First-principles data

Compound & Space group & Theory & Result \\
\hline
AgZn$_4$In & F-43m, no. 216 & r2SCAN & states at the Fermi level per eV per atom of its element (Ag 4d) 0.038; states at the Fermi level per eV per atom of its element (Zn 3d) 0.007; states at the Fermi level per eV per atom of its element (In 5s) 0.15; states at the Fermi level per eV per atom of its element (In 5p) 0.24 \\
Ca$_2$Y$_5$Fe$_2$ & Cmce, no. 64 & r2SCAN & states at the Fermi level per eV per atom of its element (Ca 3d) 0.57; states at the Fermi level per eV per atom of its element (Y 4d) 0.87; states at the Fermi level per eV per atom of its element (Fe 3d) 0.68 \\
Co3Ni7 & Amm2 & r2SCAN & states at the Fermi level per eV per atom of its element (Co 3d) 0.78; states at the Fermi level per eV per atom of its element (Ni 3d) 0.74 \\
Ti$_2$CrPtN & P4/mmm, no. 123 & r2SCAN & states at the Fermi level per eV per atom of its element (Ti 3d) 0.86; states at the Fermi level per eV per atom of its element (Cr 3d) 0.47; states at the Fermi level per eV per atom of its element (Pt 5d) 0.21; states at the Fermi level per eV per atom of its element (N 2p) 0.057 \\
YMg2Au & F-43m & r2SCAN & states at the Fermi level per eV per atom of its element (Y 4d) 1.04; states at the Fermi level per eV per atom of its element (Au 5d) 0.053 \\
KHgIn$_3$ & I4mm, no. 107 & r2SCAN & states at the Fermi level per eV per atom of its element (Hg 5d) 0.023; states at the Fermi level per eV per atom of its element (In 5s) 0.077; states at the Fermi level per eV per atom of its element (In 5p) 0.55 \\
ScHfZrCu & P4mm & r2SCAN & states at the Fermi level per eV per atom of its element (Sc 3d) 1.34; states at the Fermi level per eV per atom of its element (Hf 5d) 0.76; states at the Fermi level per eV per atom of its element (Zr 4d) 1.05; states at the Fermi level per eV per atom of its element (Cu 3d) 0.10 \\
LaRhZnSi$_2$ & I-4m2, no. 119 & r2SCAN & states at the Fermi level per eV per atom of its element (La 5d) 0.59; states at the Fermi level per eV per atom of its element (La 4f) 0.080; states at the Fermi level per eV per atom of its element (Rh 4d) 0.62; states at the Fermi level per eV per atom of its element (Zn 3d) 0.021; states at the Fermi level per eV per atom of its element (Si 3p) 0.31 \\
Li$_3$CeU$_2$S$_6$ & C2/m, no. 12 & r2SCAN & states at the Fermi level per eV per atom of its element (Ce 5d) 0.096; states at the Fermi level per eV per atom of its element (Ce 4f) 0.31; states at the Fermi level per eV per atom of its element (U 6d) 0.10; states at the Fermi level per eV per atom of its element (U 5f) 0.35; states at the Fermi level per eV per atom of its element (S 3p) 0.024 \\
Nb2SeS3 & R-3m & r2SCAN+rVV10 & states at the Fermi level per eV per atom of its element (Nb 4d) 1.19; states at the Fermi level per eV per atom of its element (Se 4p) 0.23; states at the Fermi level per eV per atom of its element (S 3p) 0.22 \\
Sr$_2$AlSnSe$_5$ & Cmc2$_1$, no. 36 & r2SCAN+rVV10 & states at the Fermi level per eV per atom of its element (Sr 4d) 0.076; states at the Fermi level per eV per atom of its element (Al 3p) 0.038; states at the Fermi level per eV per atom of its element (Sn 5s) 0.71; states at the Fermi level per eV per atom of its element (Sn 5p) 0.10; states at the Fermi level per eV per atom of its element (Se 4p) 0.27 \\
Sn$_4$SbTe$_2$S & P2/m, no. 10 & r2SCAN+rVV10 & states at the Fermi level per eV per atom of its element (Sn 5s) 0.17; states at the Fermi level per eV per atom of its element (Sn 5p) 0.19; states at the Fermi level per eV per atom of its element (Sb 5s) 0.028; states at the Fermi level per eV per atom of its element (Sb 5p) 0.59; states at the Fermi level per eV per atom of its element (Te 5s) 0.021; states at the Fermi level per eV per atom of its element (Te 5p) 0.35 \\
SrScPt$_2$Zn & I-4m2, no. 119 & r2SCAN & states at the Fermi level per eV per atom of its element (Sr 4d) 0.35; states at the Fermi level per eV per atom of its element (Sc 3d) 0.69; states at the Fermi level per eV per atom of its element (Pt 5d) 0.12; states at the Fermi level per eV per atom of its element (Zn 3d) 0.009 \\
Hf$_2$Ru$_3$Ir$_3$ & Pmmm, no. 47 & r2SCAN & states at the Fermi level per eV per atom of its element (Hf 5d) 0.62; states at the Fermi level per eV per atom of its element (Ru 4d) 1.25; states at the Fermi level per eV per atom of its element (Ir 5d) 0.78 \\
Ni$_{12}$IrPt$_3$ & P4/mmm, no. 123 & r2SCAN & states at the Fermi level per eV per atom of its element (Ni 3d) 1.35; states at the Fermi level per eV per atom of its element (Ir 5d) 0.93; states at the Fermi level per eV per atom of its element (Pt 5d) 0.49 \\
NbNi7As2 & I4/mmm & r2SCAN & states at the Fermi level per eV per atom of its element (Nb 4d) 0.83; states at the Fermi level per eV per atom of its element (Ni 3d) 0.38; states at the Fermi level per eV per atom of its element (As 4s) 0.029; states at the Fermi level per eV per atom of its element (As 4p) 0.31 \\